half-Heusler NbFeSb (110)/cubic HfO$_{2}$ (110) by r²SCAN+rVV10 → ideal work of separation (W$_{sep}$) 1.84 J m⁻², smallest cross-interface atomic separation 1.99 Å, interface dipole barrier 1.33 eV
I4/mmm In(101) on Cmcm ZrTe5(010) by r²SCAN+rVV10 → ideal work of separation (W$_{sep}$) 0.373 J m⁻², smallest cross-interface atomic separation 2.85 Å, Φ(In) − Φ(ZrTe$_{5}$) -0.591 eV